We ran an optimally tuned hybrid (PBE-based) on Ag2BeSiTe4 (I-4) and found that its SR exact-exchange weight from optimal tuning is 31.9 % and its quadratic spread of the Wannier function used to tune the functional is 3.24 Å². When BIN2Sr2 (P2_1/m) is calculated with an optimally tuned hybrid (PBE-based), the SR exact-exchange weight from optimal tuning is 27.8 % and the quadratic spread of the Wannier function used to tune the functional is 4.12 Å². When TlVO3 (Pbcm) is calculated with an optimally tuned hybrid (PBE-based), the SR exact-exchange weight from optimal tuning is 54.3 % and the quadratic spread of the Wannier function used to tune the functional is 2.34 Å². We ran an optimally tuned hybrid (PBE-based) on O4PbZr (I4_1/a) and found that its SR exact-exchange weight from optimal tuning is 19.7 % and its quadratic spread of the Wannier function used to tune the functional is 1.49 Å². When Ba2O3Zn (C2/c) is calculated with an optimally tuned hybrid (PBE-based), the SR exact-exchange weight from optimal tuning is 23.7 % and the quadratic spread of the Wannier function used to tune the functional is 1.58 Å². When Cs2Se2Te (Cmc2_1) is calculated with an optimally tuned hybrid (PBE-based), the SR exact-exchange weight from optimal tuning is 34.0 % and the quadratic spread of the Wannier function used to tune the functional is 5.55 Å². When AgCdO4V (Pnma) is calculated with an optimally tuned hybrid (PBE-based), the SR exact-exchange weight from optimal tuning is 40.6 % and the quadratic spread of the Wannier function used to tune the functional is 0.76 Å². We ran an optimally tuned hybrid (PBE-based) on palladium selenite (PdSeO3) (C2/m) and found that its SR exact-exchange weight from optimal tuning is 24.0 % and its quadratic spread of the Wannier function used to tune the functional is 0.96 Å².